First-principles data

PET-OMAD-S (machine-learned potential) run on La3Ag3Si2Ge (No. 174), -1% isotropic strain within the (0001) plane finished: total energy per atom referenced to zero strain = 1.085 meV per atom, direction-averaged in-plane stress σip (positive for tension) = -0.833 GPa
rev-vdW-DF2 run on TlSbPF (No. 160), under uniaxial strain of +0.75% in the [1-100] direction finished: total energy per atom referenced to zero strain = 0.183 meV per atom, uniaxial stress σ (positive in tension) = 0.265 GPa
PET-MAD-S 1.6 (machine-learned potential) run on 15R-SiC, shear strain of +0.75% between the [0001] and [11-20] directions finished: total energy per atom referenced to zero strain = 0.241 meV per atom, shear stress component = 1.050 GPa
CHGNet 0.3.0 (machine-learned potential) run on CaTaNb2O6 (No. 38), -3% isotropic strain within the (100) plane finished: total energy per atom referenced to zero strain = 24.95 meV per atom, direction-averaged in-plane stress σip (positive for tension) = -9.299 GPa
GFN1-xTB (tight binding) run on GeTi3O8 (R3m), +3.6% biaxial strain in the (0001) plane, other dimensions held finished: total energy per atom referenced to zero strain = 26.64 meV per atom, direction-averaged in-plane stress σip (positive for tension) = 5.244 GPa
DFT-PBEsol run on Cu2GaAlO4 (No. 164), +2% isotropic strain within the (0001) plane finished: total energy per atom referenced to zero strain = 7.010 meV per atom, direction-averaged in-plane stress σip (positive for tension) = 5.759 GPa
GFN1-xTB (tight binding) run on ZrTi3N4 (No. 166), +0.8% isotropic strain within the (0001) plane finished: total energy per atom referenced to zero strain = 2.122 meV per atom, direction-averaged in-plane stress σip (positive for tension) = 3.516 GPa
SevenNet-0 (machine-learned potential) run on VSSe, sheet, -0.5% biaxial strain in its plane finished: total energy per atom referenced to zero strain = 0.252 meV per atom, average in-plane stress (tensile positive) = -0.270 N/m
PBE+D3(BJ) run on In2S3 (No. 166), +2% [1-100] uniaxial strain, lateral dimensions fixed finished: total energy per atom referenced to zero strain = 2.893 meV per atom, uniaxial stress σ (positive in tension) = 2.119 GPa
MACE-MPA-0 (machine-learned potential) run on Ga3AsSb2 (I-4m2), +4.5% biaxial strain in the (001) plane finished: total energy per atom referenced to zero strain = 21.64 meV per atom, direction-averaged in-plane stress σip (positive for tension) = 2.688 GPa
DFT-PBE run on Ca4ZnO5 (No. 139), under uniaxial strain of -3% in the [001] direction finished: total energy per atom referenced to zero strain = 7.660 meV per atom, uniaxial stress σ (positive in tension) = -6.226 GPa
PET-OMAD-S (machine-learned potential) run on Ta2NbSi6 (No. 21), shear strain of +4.5% between the [100] and [001] directions finished: total energy per atom referenced to zero strain = 10.76 meV per atom, shear stress component = 5.380 GPa